Computed values

Within r²SCAN, CaYPd [C2/m] (remark: metallic, and in good metals electrons carry most of the heat) is found to have a B/G of 3.38, a speed of longitudinal sound waves of 3.91 km/s, a v_t of 1.80 km/s, an average elastic wave velocity v_m of 2.03 km/s, a Debye temperature (Θ_D) of 195 K and a minimum lattice thermal conductivity of 0.44 W/(m K).
Within r2SCAN+rVV10, SnNdRbBr6 [P312, no. 149] is found to have a CBM effective mass of 3.90 m_e.
Np2BiTl3S6 [C2/m, no. 12] was studied in r2SCAN+rVV10, where its average volume of thallium atoms by Bader partitioning equals 30.1 Å³, its average volume of bismuth atoms by Bader partitioning equals 22.1 Å³, its average volume of neptunium atoms by Bader partitioning equals 21.1 Å³ and its average volume of sulfur atoms by Bader partitioning equals 28.4 Å³.
Within HSE, SrBi2SnO6 [R3] is found to have a calculated band gap of 4.09 eV.
Within r²SCAN, SnGaAu4Mg2 [R-3m, no. 166] is found to have a CIELAB lightness L* of 91, an a* value of -1, a b* of -1 and a C* value in CIELAB color space of 1.
Within r²SCAN, Ga2Ni8Sb [C2/m, no. 12] is found to have a closest Ni–Ga contact distance of 2.41 Å and a closest Ni–Sb contact distance of 2.51 Å.
CuRh4Sc3 [R-3m, no. 166] was studied in r²SCAN, where its Drude plasma frequency equals 4.06 eV, its root mean square (RMS) electron velocity on the Fermi surface equals 4.80 ×10⁵ m/s, its resistivity–mean free path product (ρλ) equals 15.9 ×10⁻¹⁶ Ω m², its minimum plasma frequency equals 3.88 eV, its highest plasma frequency ω_p in any direction equals 4.14 eV and its ρλ product along the best axis equals 15.8 ×10⁻¹⁶ Ω m².
CuRbSb2Cl8 [P-1, no. 2] was studied in r2SCAN+rVV10, where its mean Bader effective charge Q_B of Rb equals 0.88 e, its mean Bader effective charge Q_B of Cu equals 0.62 e, its mean Bader effective charge Q_B of Sb equals 1.69 e and its mean Bader effective charge Q_B of Cl equals -0.61 e.